Computed values

HSE06 hybrid DFT run on V_O near the orthorhombic Hf0.5Zr0.5O2(100)/amorphous Al2O3 interface, at a depth of 0.7 Å in amorphous Al2O3 from interface 1, with 2 Al and 1 Hf nearest neighbors (remark: one site in one model) finished: total spin magnetisation in charge state +2 = 0.00 μB, minimum Al-Hf distance across the vacancy (q = +2) = 3.26 Å
rev-vdW-DF2 run on α-cristobalite SiO2(101) with 4.9 single silanols per nm², band of the O-C stretch of CH2 bonded to C and O (mixed with the skeletal bend at CH2 bonded to C and O; rock of CH2 bonded to C and O; the lower in wavenumber of 2 such; one mode per cell) at the reacting site after the step O-HfCl3* + glycol → O-HfCl2(OCH2CH2OH)* + HCl (earlier: HfCl4 binds at O-H and loses Cl as HCl), 1.6 nm² cell (remark: the product may have lower forms) finished: mean internuclear distance r of the bonds taking part in the stretch = 1.457 Å
DFT (PBEsol) run on bare Ge(100), with buckled dimers (p(2×2)), band of the symmetric C-H stretch of CH3 bonded to N (one mode per cell) at the reacting site after the step SiMe3(NMe2) → SiMe3* + NMe2*, 1.3 nm² cell (remark: the product may have lower forms) finished: mean internuclear distance r of the bonds taking part in the stretch = 1.114 Å
ωB97X-D3(BJ) run on gaseous SbCl2(OSiMe3)⁻, doublet, anion of: dichloro(trimethylsiloxo)antimony finished: central atom–ligand distance d(Sb–Cl) = 2.594 Å, distance between Sb and O = 1.954 Å, Cl-Sb-Cl bond angle = 164 degrees, ∠Cl–Sb–O = 87 degrees
r2SCAN meta-GGA run on 4H-SiC, complex of antisite silicon on the carbon sublattice and a substitutional vanadium impurity at the silicon site, 4H polytype, charge +3, Cs symmetry, local vibrational mode: the 3rd highest of 4, mostly of atoms other than the defect's Si, in a phonon gap (remark: its lab check passed, but had no case like this) finished: harmonic wavenumber ν̃ = 692 1/cm, harmonic frequency with the defect's ²⁸Si replaced by ³⁰Si = 692 1/cm, harmonic wavenumber for ¹²C → ¹³C isotopic substitution at a site 1.92 Å from the Si atom of the defect = 684 1/cm
rev-vdW-DF2 run on SiH3 adsorbed on Ru(0001) precovered with hexafluoroacetylacetonate at 1.3 per nm², 1.59 nm² cell, hfac: hexafluoroacetylacetonate finished: closest Si(ads)–Ru(surf) contact = 2.35 Å, closest H(ads)–Ru(surf) contact = 1.69 Å, r_max(Si–H), adsorbate-internal bonds = 1.88 Å
HSE06 hybrid DFT run on an As vacancy near the interface of Al2O3 on As-terminated GaAs(001), 3.6 Å into the GaAs from interface 1, the upper As-terminated (001) face of GaAs against Al2O3, at a site bonded to 4 Ga (remark: one site in one model) finished: total spin magnetisation in charge state +3 = 0.00 μB, R_min(Ga-Ga) across the vacancy (charge +3) = 4.79 Å
r2SCAN+rVV10 run on β-Si3N4(10-10) with NH2 and NH coverages of 4.5 and 4.5 nm⁻², band of the symmetric N-H stretch of weakly hydrogen-bonded NH2 bonded to Si (one mode per cell) at the reacting site after the step N-H* + Hf(NMe2)4 → N-Hf(NMe2)3* + HNMe2, computational cell 1.3 nm² in area (remark: such values missed their lab check in r2SCAN+rVV10; the product may have lower forms) finished: band position (harmonic approximation) = 3441 1/cm, harmonic band position after H → D exchange = 2489 1/cm